Simulation summary

GGA-PBEsol run on Pt (platinum) in Fm3̄m, Co solute atom at the (111) surface, Co adatom attached to the close-packed B-type step (triangular microfacet) of unreconstructed vicinal (332), terrace width 12.8 Å, one Co per 8.3 Å of step finished: magnetic moment on the Co atom = 2.1 μB
r²SCAN run on Ge (germanium) in Fd3̄m, cobalt interstitial at an intrinsic-type stacking fault with (111) fault plane, q = +1 finished: Co magnetic moment at the lowest-energy site in the fault = 1.57 μB, m_Co away from the fault (bulk-like site) = 1.75 μB